Computed values

Compound	System	Functional	Remark	Result
clean Si(001)-2×1, strained by −3.0% in its plane	reaction PH3(g) → PH2* + H* (dissociative adsorption) at the two atoms of one dimer (bare Si and bare Si), 2.22 nm² cell	r2SCAN+rVV10	not checked against measurements	adsorption energy of the reactant before it reacts (negative values mean binding) -1.30 eV; reaction energy with the separated reactants as the zero of energy, to the product -2.31 eV
amorphous SiO2 slab terminated with OH at an areal density of 4.1 nm⁻²	etch step (*O)2Si(OH)2 + H3PO4(g) → (*O)Si(OH)2(OPO(OH)2) + *OH (H3PO4 breaking the Si-O back bond; once the site has reacted with 1 H2O), at the Si atom initially coordinated to four O atoms at 1.61, 1.63, 1.63 and 1.63 Å, breaking the 1.63 Å bond, 1.45 nm² supercell	HSE06-D3(BJ)//r2SCAN+rVV10 with a CCSD(T) cluster correction	not checked against measurements; one patch of a glass that a learned potential made; one site of one small amorphous model; the surface is metastable, as it has a lower form	ΔE_ads prior to reaction (< 0 when bound) -1.42 eV; product energy minus the sum of the isolated reactant energies -0.92 eV